First-principles data

## 4H-SiC in P63mc, no. 186, Be atom occupying a Si lattice site complexed with a Mg atom occupying a Si lattice site, lowest-energy configuration for each charge state
HSEsol results
remark: the spin is unsure; not checked against measurements
ΔV_rel (q = -2, E_F = E_V): 5.2 Å3
relaxation volume in charge state -2 with the Fermi level at the conduction band minimum: 4.5 Å3
linear strain dependence of the formation energy under in-plane biaxial tension on (001), defect charge -2, Fermi level pinned at the valence band edge: 4 meV/%
rate of change of the formation energy with uniaxial-stress tensile strain along [100], q = -2, Fermi energy at the valence band edge, lowest value over orientations: -78 meV/%
formation energy change per unit tensile strain under [100] uniaxial stress, highest value over orientations, q = -2, E_F at the valence band maximum: 139 meV/%